CdZnSeTe [R3m] | GLLB-SC | calculated Eg (direct) 1.390 eV
PbCdSeTe [R3m], neutral Te vacancy, under +3% of biaxial strain in the (0001) plane (on the ordered crystal's own axes), 28-atom cell, from the pure elements | DFT-LDA | E_f 1.9 eV
W₃S₄Se₂ [Cm], 2D form, 1 layer | r²SCAN+D3(BJ) | formation energy from the elements -0.8 eV/atom
CrOBr [Pmmn] | rev-vdW-DF2 | calculated width of the largest electronic gap close to EF 0.373 eV | calculated HOMO-LUMO energy gap ΔEHL 0.373 eV